When RbGdHgSe₃ (rubidium gadolinium mercury selenide) (Cmcm, #63) is calculated with r²SCAN+rVV10, the mean local plus induced spin moment per Gd atom is 7 Bohr magnetons.
When SrFeGe₃ (strontium iron germanide) (I4mm, #107) is calculated with DFT-r2SCAN (remark: With all its spins parallel, the crystal lies 9.8 meV per spin above this order in r2SCAN, which is far less than in the model. So its spins don't follow the model, and none of these values can be relied on), the mean local plus induced spin moment per Fe atom is 2.08 Bohr magnetons.
When Ba₂CrO₄ (barium chromium oxide) (P2₁/c, #14) is calculated with r²SCAN+U, the mean local plus induced spin moment per Cr atom is 2 Bohr magnetons.
We ran r²SCAN+U on Na₂CeCoF₈ (sodium cerium cobalt fluoride) (P2/m, #10) and found that its mean local plus induced spin moment per Co atom is 3 Bohr magnetons.
We ran r²SCAN+U on K₄MnF₆ (potassium manganese fluoride) (R3̄c, #167) and found that its mean local plus induced spin moment per Mn atom is 5 Bohr magnetons.
We ran r²SCAN+U on Fe₂O₁₈Se₆Zn₃ (P2₁/c, #14) and found that its mean local plus induced spin moment per Fe atom is 5 Bohr magnetons.
We ran DFT-r2SCAN on intermetallic Zr₂V₃Mo (R3̄m, #166) and found that its mean local plus induced spin moment per V atom is 0.74 Bohr magnetons.
When Ag₂NiF₈ (silver nickel fluoride) (P2₁/c, #14) is calculated with r²SCAN+U, the mean local plus induced spin moment per Ni atom is 2 Bohr magnetons.
When LaFeSi (P4/nmm) is calculated with DFT-r2SCAN, the mean local plus induced spin moment per Fe atom is 1.86 Bohr magnetons.
We ran DFT-r2SCAN on CsOsF₈ (cesium osmium fluoride) (P4/nmm, #129) and found that its mean local plus induced spin moment per Os atom is 1 Bohr magnetons.
We ran DFT-r2SCAN on ReB2-type manganese diboride (remark: With all its spins parallel, the crystal lies 11 meV per spin above this order in r2SCAN, which is far less than in the model. So its spins don't follow the model, and none of these values can be relied on) and found that its mean local plus induced spin moment per Mn atom is 0.45 Bohr magnetons.
We ran DFT-r2SCAN on Cr₂GaO₇Sr₂Y (Ima2, #46) and found that its mean local plus induced spin moment per Cr atom is 3.48 Bohr magnetons.